Simulation summary

According to OFR2, LaPt₄Ga₆ (space group P-6m2) has a calculated energy gap of 0.00 eV. According to r2SCANh, Na₆TeSeH₂ (space group Fm-3m) has a calculated energy gap of 3.95 eV. According to HSE06+D3(BJ), Pt₃S₃Te₂Se (space group Cm) has a calculated energy gap of 0.00 eV. At the rVV10 level, a sheet of IrSnSe4 (space group C2/m) (2 layers) shows a calculated energy gap of 0.00 eV. According to HISS, a (100)-oriented CaNiSb₂ surface (space group P4/nmm) (film 8.6 angstroms in thickness) has a calculated energy gap of 0.00 eV. According to HSE06, a film, in (001) orientation, of Mg₂Pd₂Ga₃ (slab thickness of about 12 Å, surface indexed in the ordered cell) has a calculated energy gap of 0.00 eV. According to HSE06, a (100)-oriented TaNbPd surface (space group P4/nmm) (film 4.9 angstroms in thickness) has a calculated energy gap of 0.00 eV. At the LDA level, a 2D slab of SnTaVS₆ (space group Cm) (1-layer slab) shows a calculated energy gap of 0.00 eV. According to HISS, TaTi₂NbAl₄ (space group I4/mmm) has a calculated energy gap of 0.00 eV. At the r2SCAN+SOC level, the (11-20) surface of CuZnAs (space group P63mc) (8.2 Å film) shows a calculated energy gap of 0.45 eV. According to HSE06+D3(BJ), Ti₂Sn₃S₄Se₆ (space group Cm) has a calculated energy gap of 0.90 eV. According to PBEsol, a (110)-oriented In₂SbTe surface (space group P4/mmm) (film 9.1 angstroms in thickness) has a calculated energy gap of 0.00 eV.